{"compound": "amorphous InGaZnO4 quenched at 3 K/ps", "system": "Ga atom (neighbours O at 1.90, 1.92, 1.97, 1.98 and 1.99 Å; nearest metal Zn at 2.80 Å; 3.74 Å from the defect) at interstitial H (charge 0; as H on metal; nearest metals Zn at 1.7 Å, Ga at 2.2 Å, Ga at 2.7 Å, In at 2.9 Å and Zn at 3.2 Å)", "method": "LAK on r2SCAN geometries", "remark": "a learned potential made the glass; this form is never the stable one in HSE06", "s-orbital spin population in the atom's PAW sphere [electrons]": -0.002, "np↑ − np↓ within the atomic PAW sphere [electrons]": -0.001, "d-orbital spin population in the atom's PAW sphere [electrons]": 0.001}